Calculated properties

orthorhombic NaCrF6 [Pnma] / r2SCAN+U / mean phonon frequency (Na) 174 cm-1 / mean phonon frequency (Cr) 402 cm-1 / mean phonon frequency (F) 308 cm-1
monoclinic La3Si2O7Cl3 [P21] / DFT-r2SCAN (remark: signs depend on the cell's orientation) / Pockels coefficient (r41) -1.06 pm/V / Pockels coefficient (r22) -1.05 pm/V / Pockels coefficient (r32) -0.99 pm/V / Pockels coefficient (r43) -0.61 pm/V / Pockels coefficient (r63) -0.54 pm/V / Pockels coefficient (r52) -0.49 pm/V
Zn2TeS [P-4m2], holes / r2SCAN + SOC / highest power factor over relaxation time (with a coefficient of at least 100 microvolt per K, 300 K) 3.1 ×10¹⁰ W/(m K² s)
orthorhombic Sr2MgSb2 [Cmc21] / r2SCAN+rVV10 / mean phonon frequency (Sr) 103 cm-1 / mean phonon frequency (Mg) 214 cm-1 / mean phonon frequency (Sb) 100 cm-1
tetragonal Li3CuO3 [P42/mnm] / DFT-r2SCAN / formation energy -1.6 eV per atom
tetragonal CuGa3As2Te2 [P-4m2] / r2SCAN+rVV10 and r2SCAN / electron Frohlich coupling 0.051 / electron polaron binding 1.5 meV / electron polaron mass 0.051 m_e / hole Frohlich coupling 0.129 / hole polaron binding 3.9 meV / hole polaron mass 0.32 m_e
cubic Sc4Ir7Si6 [Im-3m] / DFT-r2SCAN / resistivity rise at 300 K 0.38 % per K / resistivity at 77 K 6.1 μΩ cm / resistivity of 8nm wire along best of three axes at 300 K 70 μΩ cm / current weighted mean free path at 300 K 5.4 nm / Drude lifetime at 300 K 15 fs / electronic thermal conductivity by Wiedemann Franz at 300 K 15 W/(m K)
Li2CdI4 [I-4] / r2SCAN+rVV10 / rms displacement along one axis at 298 K (Li) 0.208 Å / rms displacement along one axis at 298 K (Cd) 0.184 Å / rms displacement along one axis at 298 K (I) 0.183 Å
tetragonal LaYZn2As2O2 [P4mm] / DFT-r2SCAN / nearest neighbours (Y–O) 2.25 Å / nearest neighbours (La–O) 2.38 Å / nearest neighbours (Zn–As) 2.54 Å
tetragonal YB2C2 [P4/mbm] / DFT-r2SCAN / nearest neighbours (B–C) 1.52 Å / nearest neighbours (Y–C) 2.68 Å
rhombohedral Sr2N [R-3m] / DFT-r2SCAN / electron phonon coupling lambda 0.08 / three lowest branches share of lambda 32 % / superconducting temperature 0.00 K / superconducting temperature anisotropic 0.00 K / Sommerfeld coefficient with phonon enhancement 2.2 mJ/(K² mol of formula units) / states of both spins at Fermi level 0.29 per eV per atom
tetragonal Ag2CdSiSe4 [I-42m] / r2SCAN+rVV10 / nearest neighbours (Si–Se) 2.29 Å / nearest neighbours (Ag–Se) 2.62 Å / nearest neighbours (Cd–Se) 2.67 Å